compound	case	functional	remark	result
Al(C2H5)Cl on Al-terminated θ-CuAl2(001)	-	r²SCAN+rVV10//rev-vdW-DF2	the same calculation in rev-vdW-DF2 missed its lab check	ΔE_form (ref. Al(s), CH4(g), HCl(g), H2(g)) -0.61 eV
CH3C(CH2)N adsorbed on Mo(321)	-	r²SCAN+rVV10//rev-vdW-DF2	the same calculation in rev-vdW-DF2 missed its lab check	ΔE_form with CH4, NH3 and H2 gases as the energy reference 1.03 eV
substitutional chlorine impurity (Cl_O) in amorphous In-Ga-Zn-O of composition In:Ga:Zn = 5:1:6	O site, d(O–Zn) = 1.90, 1.93 Å and d(O–In) = 2.09 Å in the pristine structure, E_F = E_CBM, chemical potentials from ½Cl2 and ½O2	HSE06 (relaxed in HSE06)	a learned potential made the glass; not checked against measurements; one site in one model; includes a lasting rearrangement of the glass	charged-state formation energy (q = +1) 1.04 eV
CH3C(O)CHC(CH2)O adsorbed on the (010) surface of ScSi with mixed Sc/Si termination (lattice parameters c < a < b)	-	optB88-vdW//rev-vdW-DF2	the same calculation in rev-vdW-DF2 missed its lab check; the program warned about an electronic state	ΔE_form with CH4, H2O and H2 gases as the energy reference 1.72 eV